At the PBEsol level, ordered Mg<sub>0.5</sub>Zn<sub>0.5</sub>Se (#122) shows a bulk modulus B of 55 GPa. At the vdW-DF3-opt2 level, Cu2ScInS3Te (P1) shows a volume per atom of 22.1 Å3/atom. According to PET-OMat-S (machine-learned potential), TaNi (P4/nmm) has an elastic constant C<sub>44</sub> of 96.92 GPa, a ν<sub>H</sub> of 0.347, a longitudinal wave speed c<sub>L</sub> in a polycrystal of 4.653 km/s, a shear sound speed (polycrystalline) of 2.252 km/s and a Debye temperature from elastic wave velocities of 308.7 K. At the DD-RSH-CAM level, CsRbLi<sub>4</sub>Br<sub>6</sub> (#12) shows a calculated VBM–CBM gap of 7.21 eV. At the evGW0@r2SCAN level, ordered Na<sub>0.5</sub>Li<sub>1.5</sub>BF<sub>5</sub> (#12) shows a calculated VBM–CBM gap of 12.64 eV. At the r2SCAN+rVV10+SOC level, LaLuCo<sub>2</sub>Si<sub>2</sub> (#74) (+1.2% uniaxial strain along [100]) shows a density of states within about 0.4 eV of the Fermi energy of 0.511 states/eV per atom. At the SevenNet-0 (machine-learned potential) level, EuAgTeF (#129) shows an elastic constant C<sub>44</sub> of 18.38 GPa, a ν<sub>H</sub> of 0.354, a longitudinal wave speed c<sub>L</sub> in a polycrystal of 3.195 km/s, a shear sound speed (polycrystalline) of 1.519 km/s and a Debye temperature from elastic wave velocities of 180.1 K. According to PBEsol, ZnSnBi2 (I-42d) has a density of states within about 0.2 eV of the Fermi energy of 0.105 states/eV per atom.